Calculated properties

formula, case, method, remark, "Arrhenius activation energy Ea with the adsorbed state as initial state, T = 250 °C [eV]", "log10 k_fwd (k_fwd in s⁻¹, adsorbed reactant) at 250 °C", log10(k_rev/s⁻¹) at 250 °C, Arrhenius activation energy for product desorption into the gas phase at 250 °C [eV], base-10 logarithm of the product desorption rate constant in s⁻¹ at 250 °C, log10 of the reaction probability per impingement at T = 250 °C
non-crystalline SiO2 with 4.1 surface OH groups per square nanometer, "reaction O-H* + RuCp2 → O-Ru(C5H5)* + CpH (RuCp2 = bis(cyclopentadienyl)ruthenium) at a full inhibitor layer of trimethoxy(propyl)silane (bound by Si(nPr)(OMe)3 + H* → SiC5H13O2* + CH4O; 2.8 per nm²), less one molecule per cell,, in-plane cell area 1.45 nm², pressure of the gas 10 Pa", transition-state theory on rev-vdW-DF2//r2SCAN+rVV10, not checked against measurements; one patch of a glass that a learned potential made; the slab has a lower form; with estimated vibrations, 2.53, -12.8, 5.1, 0.81, 10.2, -23.8